Within GGA-PBEsol, orthorhombic Cu2AuPd2 (Cmcm, orthorhombic) (remark: doubtful: the cell and its end members may not have kept one structure) is found to have a ΔE_mix vs. I4/mmm Au3Cu2 and I4/mmm Pd3Cu2 of -45.04 meV per atom.
Within GGA-PBEsol, orthorhombic Cu4AuPd5 (Amm2, orthorhombic) (remark: doubtful: the cell and its end members may not have kept one structure) is found to have a ΔE_mix vs. I4/mmm Au3Cu2 and I4/mmm Pd3Cu2 of -27.48 meV per atom.